compound; symmetry; system; theory; remark; result; observed
pyrochlore lutetium digermanate(111); -; -; DFT-r2SCAN; may be polar; surface energy per unit area 1.83 J m⁻²; -
Ti₇Ta₅Pd₁₆; P4/mmm, tetragonal; C at an interstitial site; DFT-r2SCAN; -; "binding energy Eb of one inserted C atom 1.11 eV; ΔV_rel(C_i) 7.4 Å^3"; -
GaAlSe₃(112̄0); R3m, rhombohedral; -; r2SCAN+rVV10; -; surface energy per unit area 0.57 J m⁻²; -
Mg₂SnP₂Te(100); I4̄m2, tetragonal; -; r2SCAN+rVV10; -; surface energy per unit area 0.75 J m⁻²; -
KBi₃O₅; Pc, monoclinic; -; DFT-PBEsol; -; cell volume per atom 18.4 Å³ per atom; -
HfAl₄C₄; P3̄m1, trigonal; -; DFT-r2SCAN; -; "calculated density 5.30 g/cm^3; signed distance to the hull of all other phases (positive above) 15 meV/atom; cohesive energy per atom 6.11 eV/atom; electronic density of states at the Fermi level N(EF) 0.04 per eV per atom"; -
Y₃RuO₇; C222₁, orthorhombic; -; DFT-r2SCAN; -; compression modulus 148 GPa; -
pyrope (Mg₃Al₂Si₃O₁₂); -; -; DFT-HSE06; -; theoretical energy band gap 7.08 eV; band gap 8.7 eV (pyrope, 300 K, normal-incidence specular reflectance)
TlTaF₆; R3̄, rhombohedral; -; DFT-r2SCAN; -; net magnetic moment μ 0.00 Bohr magnetons per atom; -
Ga₅IrSi₃O₁₅; P2₁/m, monoclinic; carriers: electrons; HSE06 with spin-orbit coupling where it matters, at 300 K; -; HSE06 electron DOS mass 0.40 m0; -
LiHg₁₀MoSe₄S₈; P1, triclinic; -; r2SCAN+rVV10; -; "largest atom-resolved magnetic moment 1.14 Bohr magnetons; saturation magnetisation μ_0M_s 0.00 T; modulus of the electron spin polarization P(EF) 0.00 %; min(E_non-FM) − EFM -9 meV per magnetic atom"; -
Si4O7; P32; -; the study of doping limits (r2SCAN, against HSE06's band edges); -; E_pin(p-type) − E_VBM 0.27 eV; -
magnesium metasilicate (MgSiO₃); P1̄, triclinic; -; DFT-r2SCAN; -; "calculated density 3.07 g/cm^3; signed distance to the hull of all other phases (positive above) 37 meV/atom; cohesive energy per atom 6.01 eV/atom"; MgSiO3 (high clinoenstatite (triclinic)): density 3.075 g/cm³ (298 K)
BaPbZr₂O₆; R3, rhombohedral; -; DFT-r2SCAN; -; cell volume per atom 14.8 Å³ per atom; -
CsYSc₃Ru₃Sn; I4̄m2, tetragonal; -; DFT-r2SCAN; -; E_f -0.44 eV/atom; -
HfTi₃C₄; Pm3̄m, cubic; -; DFT-r2SCAN; -; "shear modulus 190 GPa; modulus of elasticity in tension 456 GPa"; -